First-principles data

Crystal & Symmetry & System & Method & Remark & Result & observed \\
\hline
monoclinic Al$_2$Ca$_3$GaGe$_3$KO$_{14}$ & Cm & - & r2SCAN+rVV10 & - & decomposition energy ΔE$_d$ (compound minus competing phases) 69 meV atom⁻¹ & - \\
Ba5Rh2Pd2Ge4H5F & I-4m2 & - & r2SCAN & - & B$_0$ 48 GPa & - \\
tetragonal In$_3$O & I4/mmm & - & r2SCAN & - & volume per atom 22.6 Å³/atom & - \\
trigonal As$_2$HfS$_2$Si$_2$ & P$\bar{3}$m1 & - & r2SCAN+D4 & - & modulus of elasticity in shear 25 GPa; Young's modulus 61 GPa & - \\
tetragonal Cu$_3$TaTe$_4$ & P$\bar{4}$2m & temperature: 600, bands: hse06, carriers: holes, doping: 19 & AMSET without the carriers' screening of phonons (r2SCAN's bands fitted to HSE06's, with spin-orbit coupling) & - & relative contribution of polar optical phonons to hole scattering in the pure crystal at 600 K 91 %; 1/τ$_{POP}$ (holes, pure crystal, 600 K) 94.3 per ps; Seebeck coefficient calculated with AMSET at 600 K and a hole concentration of 10¹⁹ cm⁻³ 379 μV/K & - \\
tetragonal BeMgS$_2$ & I$\bar{4}$2d & temperature: 300 & r2SCAN+rVV10 & - & lattice thermal conductivity along the c axis at 300 K (BTE, r2SCAN) 21.30 W m⁻¹ K⁻¹ & - \\
Ni3Ge2 & Pmmn & - & r2SCAN & - & D$_{calc}$ 8.57 g/cm3; decomposition energy ΔE$_d$ (compound minus competing phases) 25 meV atom⁻¹; cohesive energy 4.59 eV/atom; total density of states (TDOS) at E$_F$ 0.43 per eV per atom & - \\
monoclinic AlF$_2$O$_6$V$_3$ & C2/m & - & r2SCAN+U & - & total magnetic moment per atom 0.33 μB per atom & - \\
Na2Pb3Cl8 & C2/m & - & r2SCAN+rVV10 & - & total magnetic moment per atom 0.00 μB per atom & - \\
tetragonal Al$_4$As$_2$GeSe & I$\bar{4}$ & - & HSE06 & - & calculated energy gap 1.63 eV & - \\
cubic Bi$_{12}$GeO$_{20}$ & I23 & - & an independent-particle absorption spectrum (r2SCAN, shifted to HSE06's gap) & - & calculated offset of the absorption edge above E$_g$ 0.34 eV; birefringence Δn at 589 nm 0.000; RI at 589 nm 2.39 & refractive index = 2.55 \\
(001) tetragonal Ag$_2$Mg$_5$Sb$_4$ surface & P$\bar{4}$2m & - & r2SCAN & - & surface energy γ 0.49 J/m² & - \\
monoclinic I$_2$SnSr$_3$ & C2/m & - & HSE06 & - & calculated energy gap 0.73 eV & - \\
trigonal CaS$_3$Y$_2$ & P$\bar{3}$m1 & - & r2SCAN, from the optical spectrum & - & intraband plasma frequency 3.51 eV & - \\
monoclinic S$_5$Sb$_3$Tl & P2$_1$/c & - & r2SCAN+rVV10 & - & calculated energy gap 1.72 eV & - \\
Cu2Zn2Ga & P-3m1 & spin-orbit: if heavy & phonons alone in r2SCAN, at 300 K & - & phonon-limited electrical resistivity at 300 K 6.44 μΩ·cm; electron MFP at 300 K (r²SCAN, incl. SOC correction if any) 17.5 nm & - \\
(10$\bar{1}$0) hexagonal BiRh$_3$Sn$_2$ surface & P$\bar{6}$2m & - & r2SCAN & - & WF 4.20 eV & - \\
(0001) rhombohedral HfSSe surface & R3m & - & r2SCAN+rVV10 & - & surface energy γ 0.14 J/m² & - \\
cubic BaHfKNbO$_6$ & F$\bar{4}$3m & - & G0W0@r2SCAN, before the exciton & - & one-shot GW bandgap before subtracting the exciton binding energy 4.22 eV & - \\
monoclinic BaO$_8$Sc$_2$Zn$_4$ & P2/m & - & r2SCAN & - & D$_{calc}$ 5.04 g/cm3; decomposition energy ΔE$_d$ (compound minus competing phases) 61 meV atom⁻¹; cohesive energy 5.07 eV/atom & - \\
tetragonal AsLiMg & I$\bar{4}$m2 & - & r2SCAN & - & volume per atom 19.4 Å³/atom & - \\
Cd2ZnGaSi2As5S & P1 & - & HSEsol & - & static k value 11.7 & - \\
DyBi2O4Cl & P4/mmm & (001) surface & r2SCAN & 4f levels left out & valence band maximum below the vacuum level 6.89 eV & - \\
triclinic Au$_3$Cr$_{11}$O$_{18}$ & P$\bar{1}$ & - & r2SCAN+U & - & modulus of elasticity in shear 78 GPa; Young's modulus 206 GPa & - \\